formula	symmetry	system	method	mean atomic volume [Å³ per atom]
B₂Te₃	#9	without spin polarization	r²SCAN+rVV10	22.2
Lu₃Ru₂Cd	#123	-	r²SCAN+rVV10	19.9
TaIrTe4	Pmn21	-	optB88-vdW	27.2
TlTi3N2	P63/mmc	-	r2SCAN	12.9
Sc₈Cu₄Ga₃₂S	#123	without spin polarization	r2SCAN	16.7
Ca₂MnPt₂	#71	-	r2SCAN	21.5
Nd₅Te₆	#12	-	r2SCAN	34.5
Cu16Mg7CrSn8Te32	I222	-	r²SCAN+rVV10	29.4